Within r2SCAN, Pr2NiGe3 (P6/mmm) is found to have a shear modulus of 64 GPa and a Young modulus of 156 GPa.
Within r2SCAN, IrZnIn (Pnma) is found to have a shear modulus of 43 GPa and a Young modulus of 116 GPa.
Zr$_{3}$C$_{2}$Bi (P6$_{3}$/mmc, No. 194) was studied in r2SCAN, where its shear modulus equals 83 GPa and its Young modulus equals 210 GPa.
Within r2SCAN, La3TaReO10 (Cm) is found to have a shear modulus of 41 GPa and a Young modulus of 110 GPa.
Within r2SCAN, double perovskite YNMO is found to have a shear modulus of 93 GPa and a Young modulus of 240 GPa.
CuNaTe$_{2}$ (P2$_{1}$/c, No. 14) was studied in r2SCAN, where its shear modulus equals 9 GPa and its Young modulus equals 24 GPa.
Within r2SCAN+rVV10, Bi$_{4}$Au$_{2}$K (P4$_{2}$/mnm, No. 136) is found to have a shear modulus of 14 GPa and a Young modulus of 38 GPa.
Within r2SCAN+rVV10, ordered AuIn$_{0.5}$Ga$_{0.5}$ (P2$_{1}$/m, No. 11) is found to have a shear modulus of 28 GPa and a Young modulus of 76 GPa.
ordered Ga$_{1.75}$Al$_{0.25}$O$_{3}$ (P-1, No. 2) was studied in r2SCAN, where its shear modulus equals 84 GPa and its Young modulus equals 218 GPa.
Within r2SCAN, ZrHfAs (Pnma, No. 62) is found to have a shear modulus of 66 GPa and a Young modulus of 169 GPa.
Ba2ZnMoO6 (R-3m) was studied in r2SCAN+U, where its shear modulus equals 55 GPa and its Young modulus equals 144 GPa.
GaBaSiH (P3m1, No. 156) was studied in r2SCAN, where its shear modulus equals 42 GPa and its Young modulus equals 100 GPa.
Within r2SCAN, HfNi15Ge4 (P4/mmm) is found to have a shear modulus of 96 GPa and a Young modulus of 249 GPa.
Within r2SCAN, Ga$_{3}$Ir$_{2}$Sr (Cmcm, No. 63) is found to have a shear modulus of 51 GPa and a Young modulus of 133 GPa.
Ni3Rh2 (Immm) was studied in r2SCAN, where its shear modulus equals 106 GPa and its Young modulus equals 275 GPa.
GaTa$_{2}$C MAX phase was studied in r2SCAN, where its shear modulus equals 121 GPa and its Young modulus equals 306 GPa.
antimony telluroiodide (P3m1, No. 156) was studied in r2SCAN+D4, where its shear modulus equals 11.9 GPa and its Young modulus equals 29.8 GPa.
Within r2SCAN, Cu2BeSiTe4 (I-4) is found to have a shear modulus of 33 GPa and a Young modulus of 83 GPa.
CdPd$_{3}$La$_{2}$ (Pnma, No. 62) was studied in r2SCAN, where its shear modulus equals 21 GPa and its Young modulus equals 59 GPa.
Ti$_{2}$Fe$_{4}$O$_{9}$ (Cc, No. 9) was studied in r2SCAN, where its shear modulus equals 70 GPa and its Young modulus equals 188 GPa.
Within r2SCAN, Ir$_{2}$Ge$_{5}$ (C2/c, No. 15) is found to have a shear modulus of 66 GPa and a Young modulus of 172 GPa.
ZnMg$_{3}$Li (R3m, No. 160) was studied in r2SCAN, where its shear modulus equals 30 GPa and its Young modulus equals 72 GPa.
MoCa$_{3}$O$_{6}$ (P2$_{1}$/c, No. 14) was studied in r2SCAN+rVV10, where its shear modulus equals 69 GPa and its Young modulus equals 176 GPa.
Nb$_{4}$Sr$_{3}$O$_{12}$ (Im-3, No. 204) was studied in r2SCAN+rVV10, where its shear modulus equals 105 GPa and its Young modulus equals 266 GPa.
Fe$_{2}$Lu$_{3}$Ge$_{7}$ (Cmmm, No. 65) was studied in r2SCAN, where its shear modulus equals 35 GPa and its Young modulus equals 94 GPa.
ZnHf (Pm-3m, No. 221) was studied in r2SCAN, where its shear modulus equals 55 GPa and its Young modulus equals 144 GPa.
Within r2SCAN+rVV10, Mg$_{2}$BaSi$_{2}$O$_{7}$ (Cmcm, No. 63) is found to have a shear modulus of 31 GPa and a Young modulus of 82 GPa.
Within r2SCAN, Zr6CoAl2 (P-62m) is found to have a shear modulus of 58 GPa and a Young modulus of 148 GPa.
Fe2CoSn (F-43m) was studied in r2SCAN, where its shear modulus equals 60 GPa and its Young modulus equals 159 GPa.
Ti$_{2}$YN$_{3}$ (Immm, No. 71) was studied in r2SCAN, where its shear modulus equals 139 GPa and its Young modulus equals 347 GPa.
Ge$_{2}$Te$_{3}$ (P-31m, No. 162) was studied in r2SCAN+D4, where its shear modulus equals 13 GPa and its Young modulus equals 33 GPa.
Within r2SCAN, Mo$_{4}$TbNa$_{5}$O$_{16}$ (I4$_{1}$/a, No. 88) is found to have a shear modulus of 24 GPa and a Young modulus of 63 GPa.